First-principles data

Calculations on the surface reaction BH$_3$_ads → BH$_2$_ads + H_ads on Ru(0001) with 5.9 × 10¹⁴ cm⁻² of preadsorbed Cl (in-plane cell area 1.02 nm²) with harmonic transition-state theory on r²SCAN+rVV10//rev-vdW-DF2 (remark: the same calculation in rev-vdW-DF2 missed its lab check on clean surfaces' barriers; any barrier to entering the layer is left out) yield a log10 of the unblocked reaction probability per gas-surface encounter at 300 °C (no blocking by the layer) of 0.0.

Calculations on the dissociation of adsorbed NH$_3$ into adsorbed NH$_2$ and H on C$_6$H$_6$-precovered Mo(110) (1.7 C$_6$H$_6$ per nm²) (in-plane cell area 1.75 nm²) with harmonic transition-state theory on rev-vdW-DF2 (remark: this method missed its lab check on clean surfaces' barriers; any barrier to entering the layer is left out) yield a log10 of the unblocked reaction probability per gas-surface encounter at 300 °C (no blocking by the layer) of -0.6.

With harmonic transition-state theory on RPBE//rev-vdW-DF2, we obtain for the reaction CpH* → (Cp)* + H* on Rh(111) precovered with 7.9 CO per nm² (in-plane cell area 1.01 nm²) (remark: any barrier to entering the layer is left out) a log10 of the unblocked reaction probability per gas-surface encounter at 300 °C (no blocking by the layer) of -11.9.

With harmonic transition-state theory on optB88-vdW//rev-vdW-DF2, we obtain for the reaction Ir(EtCp)(cod)* → Ir(cyclo[CCH2CH2CHCHCH2CH2CH])(EtCp)* + H* on Ir(111) precovered with 7.4 O per nm² (1.61 nm² cell, cod: 1,5-cyclooctadiene) (remark: the same calculation in rev-vdW-DF2 missed its lab check on clean surfaces' barriers; any barrier to entering the layer is left out; may be too fast, as any rise to the separated fragments isn't counted) a log10 of the unblocked reaction probability per gas-surface encounter at 300 °C (no blocking by the layer) of -0.5.